First-principles data

formula; space group; theory; shear modulus of elasticity [GPa]; elastic modulus [GPa]
monoclinic TeSe2O6; P21; r2SCAN+rVV10; 22; 54
rhombohedral B2O3NH3; R3; r2SCAN; 26; 69
triclinic aluminum chromium rhodium oxide (AlCr12Rh7O48); P1; r2SCAN+U; 38; 86
Cs3SrBiZrTe3; P21/c; r2SCAN; 5; 12
rhombohedral Ni7O10Se; R-3m; r2SCAN+U; 79; 201
rhombohedral iridium silicide (Ir5Si3); R-3m; r2SCAN; 108; 285
Ba2HfNbO6; Fm-3m; r2SCAN; 95; 241
tetragonal intermetallic HfPd2Ag3; P4/mmm; r2SCAN; 44.1; 120
orthorhombic LiTiO5P; -; r2SCAN; 66; 165
SnGe4Se5; R3m; r2SCAN+rVV10; 25; 60
NaYO2; R-3m; r2SCAN; 58; 144
tetragonal scandium titanium nitride (ScTiN2); I41/amd; PBEsol; 191; 459
orthorhombic lanthanum telluride (LaTe3); Cmcm; r2SCAN; 19; 48
Be2Ga3BO8; R3; r2SCAN; 70; 184
monoclinic PtPSCl; Pc; r2SCAN; 20; 49
OsGa2; I4/mmm; r2SCAN; 137; 337
cubic iron cobalt boride (FeCo10B3); Fm-3m; r2SCAN; 85; 226
tetragonal palladium copper silver hydride (Pd4Cu2AgH3); I4mm; r2SCAN+rVV10; 48; 131
orthorhombic lithium germanide (LiGe); Cmcm; PBEsol; 18; 47
LiMo3N4; P63/mmc; r2SCAN; 141; 353
monoclinic silver magnesium gallium selenide (AgMgGaSe3); Cm; r2SCAN+rVV10; 15; 42
rhombohedral zirconium boride (ZrB); R-3m; r2SCAN; 92; 231
monoclinic La8As2O8Se; C2/m; r2SCAN+rVV10; 25; 66
hexagonal MoSi2N4; P63/mmc; r2SCAN+rVV10; 99; 240